Computed values

r2SCAN meta-GGA gives Pt₃Nb [P6₃/mmc] a resistivity ρ at 300 K of 41.1 μΩ-cm. r2SCAN meta-GGA predicts that PtTi₂ [I4/mmm] has a resistivity ρ at 300 K of 19.3 μΩ-cm. DFT (PBEsol) predicts that HfVInC [P-3m1] (on the lattice of TiVInC) has a resistivity ρ at 300 K of 34.0 μΩ-cm. r2SCAN meta-GGA gives nickel digermanide (NiGe₂) [Pnnm] (same cell size and shape as PtGe₂) a resistivity ρ at 300 K of 32.2 μΩ-cm. DFT (PBEsol) gives ZnRh₂Mo [P4/mmm] a resistivity ρ at 300 K of 10.8 μΩ-cm. r2SCAN meta-GGA predicts that GaZnLa [Ima2] (same cell size and shape as LaZnAl) has a resistivity ρ at 300 K of 68.1 μΩ-cm. DFT (PBEsol) predicts that Mo₄WNb [P3m1] has a resistivity ρ at 300 K of 4.7 μΩ-cm. r2SCAN meta-GGA predicts that VZrHf₂N₄ [P3m1] has a resistivity ρ at 300 K of 90.9 μΩ-cm.